Computed values

Si dangling bond (backed by three O) with added F near the interface of SiO2 on Si(001) (model 4), 3.3 Å into the a-SiO2 from interface 1 by r²SCAN (remark: one site in one model; its depth differs with its charge; the site was built around H, so may be tight; a lower structure may be missing; not checked against measurements) -> binding energy (positive if bound) relative to interstitial F 6.4 Å into the amorphous SiO2 (Fermi level at the VBM of Si) 3.96 eV, binding energy (positive if bound) relative to interstitial F 6.4 Å into the amorphous SiO2 (Fermi level at mid-gap of Si) 3.96 eV